DFT results

Compound & Space group & Case & Method & Remark & Result \\
\hline
L12 PtAu3 & - & uniaxial strain ε = +1% along [111] & DFT-PBEsol & doubtful: the k-mesh, or the interpolation on it, may be too coarse & density of states within about 0.2 eV of the Fermi level 0.461 states/eV per atom; mean Fermi velocity 6.837 10⁵ m/s \\
titanium monosilicide & Cmmm, orthorhombic & biaxially strained by +4.5% in the (001) plane & optB88-vdW & - & density of states within about 0.2 eV of the Fermi level 0.672 states/eV per atom; energy relative to the unstrained cell 29.40 meV/atom; mean in-plane stress, positive in tension 6.239 GPa \\
HfTa2Nb2C5 & R3m, rhombohedral & - & SCAN & - & density of states within about 0.2 eV of the Fermi level 0.272 states/eV per atom \\
SnTiTe4 & P-3m1, trigonal & pressurized to 6 GPa & r²SCAN+rVV10 & - & density of states within about 0.2 eV of the Fermi level 0.372 states/eV per atom \\
PdNiSi2 & P21/m & - & DFT (r2SCAN) & - & density of states within about 0.2 eV of the Fermi level 0.289 states/eV per atom \\
SrCu2O3 & Cmmm, orthorhombic & pressurized to 4.5 GPa & DFT (LDA) & - & density of states within about 0.2 eV of the Fermi level 0.306 states/eV per atom \\
ordered SnSe0.5Te1.5 & - & ultrathin sheet, in the unit cell of W2SeTe3 & DFT (r2SCAN) & - & density of states within about 0.2 eV of the Fermi level 0.596 states/eV per atom \\
TaWMo2N4 & P3m1 & - & DFT-PBEsol & - & density of states within about 0.2 eV of the Fermi level 0.706 states/eV per atom \\
HfNbB4 & P6/mmm, hexagonal & - & LAK & - & density of states within about 0.2 eV of the Fermi level 0.234 states/eV per atom \\
W2MoN3 & Immm & - & LDA (VWN) & - & density of states within about 0.2 eV of the Fermi level 0.617 states/eV per atom \\
TaNb2 & Fmmm, orthorhombic & biaxially strained by -0.8% in the (001) plane & DFT (LDA) & - & density of states within about 0.2 eV of the Fermi level 1.469 states/eV per atom; mean Fermi velocity 4.654 10⁵ m/s \\
NaCl-type silver fluoride & - & ε_biax = +1% in the (110) plane, all other strains zero & DFT-PBE & doubtful & density of states within about 0.2 eV of the Fermi level 0.174 states/eV per atom \\
GaBNP & P-6m2, hexagonal & - & r²SCAN+rVV10 & doubtful & density of states within about 0.2 eV of the Fermi level 0.180 states/eV per atom \\
MnNbAs2 & P-3m1, trigonal & biaxially strained by -1% in the (0001) plane & DFT (r2SCAN) & - & density of states within about 0.2 eV of the Fermi level 0.654 states/eV per atom; mean Fermi velocity 3.498 10⁵ m/s; spin polarisation near the Fermi level -30.91 %; largest spin moment on one atom 2.943 μB \\
hexagonal Ni2In & P63/mmc, hexagonal & pressurized to 2 GPa & DFT (r2SCAN) & - & density of states within about 0.2 eV of the Fermi level 0.642 states/eV per atom \\
La2Pd3IrSi4 & P4mm, tetragonal & - & DFT (r2SCAN) & - & density of states within about 0.2 eV of the Fermi level 0.492 states/eV per atom \\